First-principles data

r²SCAN gives monoclinic sodium dysprosium thulium sulfide (Na<sub>2</sub>DyTmS<sub>4</sub>) in P2/m an average volume per atom of 22.2 Å³ per atom.